Calculated properties

According to DFT (LDA), HfO$_{2}$:Be (3.12 cat%) in the monoclinic P21/c phase with compensating V_O on 1.56% of sites (on a (111) polar-phase template at -2% epitaxial strain, in its own energetically favored orientation, one Hf$_{31}$BeO$_{63}$ quasirandom configuration) (remark: not checked against measurements; the monoclinic phase is strongly distorted) has an energy relative to the polar Pca21 film of -4.9 meV per formula unit.